HfSnS4 (space group Pc) | GGA-PBEsol | ⟨d_NN⟩ (Sn site, 7-fold coordination) 2.763 angstrom
hafnium tin oxide (HfSnO4) (space group No. 13) | GGA-PBEsol | ⟨d_NN⟩ (Sn site, 7-fold coordination) 2.245 angstrom